Simulation summary

According to DFT-LDA, orthorhombic ScPt2Sn in Cmcm (remark: doubtful: it includes the strain energy of another functional's geometry) has an enthalpy of formation of -0.93 eV per atom.